La2MgAg4Ga3 in P-4m2 was studied in DFT (r2SCAN), where its C11 equals 102 GPa, its C12 equals 52.3 GPa, its C13 equals 68.1 GPa, its C33 equals 83.2 GPa, its C44 equals 29.0 GPa and its C66 equals 20.2 GPa. orthorhombic Gd3Co3Ga in Cmcm, no. 63 was studied in DFT (r2SCAN), where its C11 equals 129 GPa, its C12 equals 59.9 GPa, its C13 equals 59.1 GPa, its C22 equals 82.3 GPa, its C23 equals 67.3 GPa and its C33 equals 103 GPa. La2YIn9 in P4/mmm was studied in DFT (r2SCAN), where its C11 equals 91.5 GPa, its C12 equals 38.3 GPa, its C13 equals 39.0 GPa, its C33 equals 91.2 GPa, its C44 equals 32.7 GPa and its C66 equals 31.7 GPa. Within DFT (r2SCAN), BiZnF6 in P-31c is found to have a C11 of 38.2 GPa, a C12 of 8.8 GPa, a C13 of 22.4 GPa, a C33 of 78.2 GPa, a C44 of 38.5 GPa and a C15 of 5.0 GPa.